crystal; functional; remark; rate per path of hopping in the easiest direction (25 °C) [s⁻¹]; rate per path of hopping in the easiest direction (100 °C) [s⁻¹]; rate per path of hopping in the easiest direction (250 °C) [s⁻¹]; rate per path of hopping in the easiest direction (400 °C) [s⁻¹]
isolated Ru adatom on Cu(100) covered with 0.25 ML of S; transition-state theory on RPBE with r2SCAN+rVV10's prefactor; "not checked against measurements; functionals disagree on its spin; the added element's arrangement is assumed"; 9.9e-10; 2.3e-05; 2.2; 1300
W monomer on Mo(110) with a quarter of the first-layer atoms replaced by Si; transition-state theory on PBEsol with r2SCAN+rVV10's prefactor; "not checked against measurements; the added element's arrangement is assumed"; 6.4e-06; 0.023; 260; 46000
a single Mo adatom on Ru(0001) with Pt in a quarter of its top layer; transition-state theory on r2SCAN+rVV10; "not checked against measurements; the program warned about an electronic state; the added element's arrangement is assumed"; 2.3e-08; 0.00024; 9.3; 3200